Simulation summary

* W₂Co₃Ni₃ (space group R32), (101̄0) facet, 5.8-Å-thick slab: HSE06 electronic density of states near the Fermi level (within about 0.2 eV) 0.346 states/eV per atom, spin polarization near the Fermi level 29.98 %, largest local magnetic moment (spin contribution) 2.115 μ_B
* Sc₃Ni₂Ga (space group P4/mmm), nickel-site manganese (Mn_{Ni}), 1 in every 8 substituted: MACE-MPA-0 (machine-learned potential) substitution energy 1.07 eV
* Hf₃Pt₂PdZnIn₂ (space group Cm), neutral zinc antisite on the hafnium site (Zn_{Hf}) (13-fold site), 27-atom cell, μi = μi(pure element): GGA-PBEsol (remark: doubtful: it relaxed to a cell whose proportions differ from the given one's by over 8%) defect formation enthalpy ΔHf 1.65 eV
* Zr₂Ge (space group I4/mmm), (1 0 0) facet, 5.8-Å-thick slab: r²SCAN E_vac − EF 3.49 eV
* As₂OS₂ (space group P1), neutral arsenic monovacancy (V_{As}) (site 4 of 4), 30-atom supercell: r2SCAN+rVV10 net spin magnetic moment per cell 1 μ_B, largest local magnetic moment (spin contribution) 0.136 μ_B
* SrZn₂In (space group R3m), (112̄0) facet, 4.4-Å-thick slab: rev-vdW-DF2 E_vac − EF 3.76 eV
* YZrAs (space group I4/mmm): GGA-PBEsol volume per atom 21.3 Å³/atom
* Li₂CaI₄ (space group C2/m), (1 1 0) facet, 8.6-Å-thick slab: r²SCAN ionization potential (IP) 6.75 eV